First-principles data

the reaction NO* → N* + O* on Ir(111) precovered with 9.7 O per nm², 1.03 nm² cell
functional: rev-vdW-DF2
remark: not checked against measurements; the layer rearranges into a higher form than its reference, and a lower one may exist; the search may have missed a lower arrangement of the layer
energy of reaction with all species adsorbed separately: 0.91 eV